Simulation summary

Task: estimate the DFT (r2SCAN) result for an unsupported (111) film with a thickness of 0.78 nm, made of RuAl [#221] (thickness 9 atomic layers, two Al-terminated surfaces, plus an ordered top-side N adlayer, areal density 6.5 at./nm²) (remark: not checked against measurements; the adsorbed layer is unstable against desorbing as molecules).
Answer: adsorption energy per N atom relative to ½ N2 (negative = bound, no ZPE) 0.07 eV

Q: What does ωB97M-V//PBE0-D3(BJ) give for the gas-phase reaction Mg(vinyl)2 → MgH(vinyl) + C2H2 (remark: not checked against measurements)?
A: The enthalpy of reaction at 298 K is 159.5 kJ mol⁻¹, the reaction Gibbs free energy at 298 K and 1 bar is 123 kJ mol⁻¹, the reaction Gibbs free energy at 500 K and 1 bar is 95 kJ mol⁻¹ and the reaction Gibbs free energy at 700 K and 1 bar is 66 kJ mol⁻¹.

Q: What does rev-vdW-DF2 give for an ordered monolayer of the thiol C18H38S (R-SH → RS* + ½ H2, R = octadecyl) on pristine (111) facet of Ir (1-molecule cell, 5.24 molecules/nm²) (remark: not checked against measurements; a thicker slab probably binds a little more strongly)?
A: The grafting energy per molecule from the vapour onto the ungrafted surface (favourable when negative) is -2.96 eV and the grafting energy per unit area from the vapour onto the ungrafted surface (negative = favourable) is -15.5 eV/nm².

Task: estimate the r²SCAN-D4//ωB97X-D3(BJ) result for the gas-phase dissociation SnMe(NMe2)2 → Sn(NMe2)2 + CH3 (remark: not checked against measurements).
Answer: bond dissociation energy D_0 0.92 eV

Task: estimate the HSE06 on r²SCAN geometries result for a Zn atom (neighbours O at 1.92, 1.92 and 2.04 Å; nearest metal Zn at 2.69 Å; 1.98 Å from the defect) at an O vacancy (charge +1; the missing O was bonded to 1 In and 3 Zn; nearest metals Zn at 2.0 Å, In at 2.0 Å, Zn at 2.3 Å, Zn at 2.4 Å and Zn at 3.6 Å) in amorphous ternary oxide containing indium and zinc in a mole ratio of 1 to 5 (remark: a learned potential made the glass; this form is never the stable one in HSE06).
Answer: s-projected atomic spin population (PAW sphere) 0.021 electrons, on-site p spin magnetisation within the PAW radius 0.034 electrons and nd↑ − nd↓ in the atom's PAW sphere 0.009 electrons

Q: What does rev-vdW-DF2 give for Mo(N(CH3)2)(NH2) adsorbed on Mo/N-terminated β-Mo2N(001)?
A: The nearest-neighbor distance from adsorbate Mo to surface Mo is 2.28 Å, the shortest adsorbate-to-substrate N–Mo bond distance is 2.18 Å, the longest intra-adsorbate Mo-N bond length is 2.14 Å and the longest intra-adsorbate C-N bond length is 1.48 Å.

Q: What does DFT (PBEsol) give for diffusion of Ru-site Ge via Ru vacancies in hcp Ru (path: the lowest for long-range travel) (remark: a rival form or path lies close; this method missed its lab check)?
A: The lowest principal value of the elastic dipole difference, saddle point minus orientation-averaged ground state (positive = expansive) is -1.8 eV, the middle eigenvalue of ΔP = P_saddle − ⟨P_ground state⟩, with ⟨ ⟩ the average over orientations (positive for lattice expansion) is 2.6 eV and the largest principal value of the saddle-point elastic dipole tensor relative to the orientationally averaged ground-state dipole tensor (positive for lattice expansion) is 12.3 eV.

Task: estimate the r²SCAN+rVV10 result for a T-phase (P4mm) PbTiO3 (001) layer between two grounded Pd (001) contacts (16 cation planes thick, ending in TiO2 below and PbO above, fcc Pd strained to fit the film, abrupt single-domain model, polarized toward the top interface, planes counted from the interface that the polarization points away from) (remark: not checked against measurements).
Answer: N(EF) in cation plane 13 0.0011 per eV per cation, N(EF) in cation plane 14 0.0027 per eV per cation, N(EF) in cation plane 15 0.020 per eV per cation and N(EF) in cation plane 16 0.12 per eV per cation

Q: What does B2GP-PLYP-D3(BJ)//ωB97X-D3(BJ) give for the gas-phase dipolar dissociation e⁻ + PH2(SiH3) → PH2⁻ + SiH3⁺ + e⁻ (remark: not checked against measurements)?
A: The thermodynamic threshold energy at 0 K is 9.86 eV.

Q: What does scalar-relativistic ωB97M-V give for the scandium–barium neutral-atom pair in isolation (lowest-energy state found, zero impact parameter, as a function of c.m. collision energy) (remark: not checked against measurements)?
A: The internuclear separation at closest approach for E = 1000 eV is 0.612 Å and the internuclear separation at closest approach for E = 3000 eV is 0.4278 Å.

Task: estimate the r²SCAN+rVV10//rev-vdW-DF2 result for RhCl* -> Rh* + Cl* on RhAl(110) terminated by both Al and Rh (remark: this method puts whole depositions too far uphill).
Answer: reaction energy for separately adsorbed reactants and products -0.10 eV

Q: What does ωB97M-V//r²SCAN+rVV10 give for the reaction O-Hf(C5H5)(NMe2)2* + NH2 → O-Hf(C5H5)(NMe2)(NMeCH2)* + NH3 (hydrogen abstraction by a radical; following O-H* + HfCp(NMe2)3 → O-Hf(C5H5)(NMe2)2* + HNMe2; the grafted Hf is bonded to one O of the surface) on α-cristobalite SiO2(101) with single silanols (one OH per surface Si) at 4.9 per nm² (1.63 nm² surface cell) (remark: not checked against measurements; depends on whether the radical takes a hydrogen bond)?
A: The barrier height referenced to the adsorbed state is 0.30 eV, the ΔE‡ measured from the infinitely separated reactants is 0.15 eV, the barrier for the back reaction of the adsorbed products is 1.17 eV and the max(Ej − Ei) over all states i and later states j of the reaction path, including the desorbed state is 0.30 eV.

Task: estimate the HSE06 (partly with r²SCAN force constants) + T-matrix and Boltzmann transport result for La_Si in 3C-SiC [#216] (-1 charge state, 1 × 10²⁰ defects per cm³, excluding phonon scattering by free carriers) (remark: the same calculation in r2SCAN missed its lab check on dopants that give free carriers; the defect's scattering is probably a little low; may not be converged in the phonon mesh; from a small supercell, whose images affect the defect strongly).
Answer: phonon thermal conductivity at 300 K with defect-induced force-constant changes but no mass difference 224 W/(m K)

Q: What does r²SCAN on r²SCAN+rVV10 geometries give for a surface Zn atom (bonded to 4 O; 2.6 Å below the adsorbate-free surface's top heavy atom) beside the adsorbed product of the step O-ZrCl3* + H2O → O-ZrCl2(OH)* + HCl (earlier: ZrCl4 binds at O-H and loses Cl as HCl) on amorphous InGaZnO4 with 6.9 OH per nm² (coverage 0.86 per nm²) (remark: one small patch, and a learned potential made the glass; the surface is metastable, as it has a lower form; the product may have lower forms)?
A: The Bader charge on Zn in the ground state is 1.29 e and the net Bader charge of the core-ionized zinc atom, core-hole charge included is 1.89 e.

Q: What does DD-RSH-CAM give for Si_i in AlSb [#216] (remark: a lower state may be missing; a charge may not be stable; this method missed its lab check on levels)?
A: The ZPL (h⁺ capture at q = 0) is 0.98 eV, the relaxation energy for hole capture in charge state 0 is 0.28 eV, the average phonon energy for hole capture in charge state 0 is 25 meV, the lower-bound estimate of the Huang–Rhys parameter S for hole trapping in charge state 0 is 11.4, the classical energy barrier for hole capture by multiphonon emission at charge 0 is 0.44 eV and the emission peak energy for radiative hole capture in charge state 0 is 0.70 eV.

Task: estimate the scalar-relativistic r²SCAN result for the scandium–platinum neutral-atom pair in isolation (lowest state found, φ defined by V(r) = (Z_1Z_2e²/4πε_0r)φ(r)) (remark: not checked against measurements).
Answer: φ(r = 0.3 Å) 0.118, φ(r = 0.35 Å) 0.0920, φ(r = 0.4 Å) 0.0722, φ(r = 0.45 Å) 0.0571, φ(r = 0.5 Å) 0.0458 and φ(r = 0.6 Å) 0.0305